First-principles data

When near-interfacial H_i defect in an a-La₂O₃/a-SiO₂ stack (distance to interface 2 = 5.3 Å, in a-La₂O₃, CN(O) = 1 at q = +1, CN(La) = 3 at q = -1) is calculated with HISS (remark: one site in one model; a metastable level in HSE06; the H stays a proton, with its electrons on the stack's own atoms; not converged with the cell's size; the same calculation in HSE06 missed its lab check), the transition level above valence band of amorphous La2O3 (+1/0) is 4.72 eV and the transition level above valence band of amorphous La2O3 (0/-1) is 2.84 eV.